r2SCAN predicts that InGaZnO4 (R3m) with Nb on 6.25% of the Ga sites (7.7×10²⁰ cm⁻³) (crystal with Ga and Zn in separate layers, periodic array of neutral dopants, at the undoped r2SCAN lattice, site symmetry m, no spin-orbit coupling) (remark: not checked against measurements; another form is close in energy, and other methods may prefer it) has a mean energy of the lowest majority-spin Nb d level in the conduction band (above the valence band edge) of 2.75 eV, a bottom of the lowest majority-spin Nb d level in the conduction band (above the valence band edge) of 2.75 eV, a top of the lowest majority-spin Nb d level in the conduction band (above the valence band edge) of 2.76 eV, a filling of the lowest majority-spin Nb d level in the conduction band of 89 % and a share on Nb of the lowest majority-spin Nb d level in the conduction band of 75 %.